First-principles data

Calculations on cubic cadmium telluride with r2SCAN yield a linear birefringence (e-ray index minus o-ray index) of 0.000.
With SevenNet-0 (machine-learned potential), we obtain for LaAuPd2 [No. 160] a G_H of 16.05 GPa, a polycrystalline Young's modulus (Hill) of 45.16 GPa, a C11 of 132.7 GPa, a C12 of 89.33 GPa, a C13 of 61.36 GPa and a C33 of 81.60 GPa.
Calculations on ordered TiPtGe0.5Si0.5 [No. 160] with PBEsol on HSE06 bands + SOC yield a Tr(μ_h)/3 at T = 300 K of 74.16 cm² V⁻¹ s⁻¹, a hole drift mobility μ_p (⊥ c, T = 300 K) of 77.66 cm² V⁻¹ s⁻¹, an out-of-plane (c-axis) hole mobility at 300 K of 67.15 cm² V⁻¹ s⁻¹, a hole mobility along the stress direction at 300 K of 67.15 cm² V⁻¹ s⁻¹ and a 300 K mobility of holes averaged over directions perpendicular to the stress of 77.66 cm² V⁻¹ s⁻¹.
With r2SCAN, we obtain for Zr2NbVN4 [No. 25] a heat of formation of -1.47 eV atom⁻¹.
Calculations on TaAg2Cu3 [No. 99] with WC yield an electronic DOS in a window of about ±0.2 eV centered on the Fermi energy of 0.501 states/eV per atom.
With GFN1-xTB (tight binding), we obtain for ordered In0.4Ga0.6P0.8As0.2 [No. 160] a lowest zone-center optical phonon frequency (negative if imaginary) of 27.52 cm-1.
Calculations on Ta2CuAl5 [No. 123] with PET-OMAD-S (machine-learned potential) yield a cell volume per atom of 15.3 Å³/atom.
With PBEsol, we obtain for CsVOBrCl3 [P1] (remark: doubtful) an ε_∞ (isotropic average) of 3.727 and a zero-frequency electronic refractive index (directional average) of 1.931.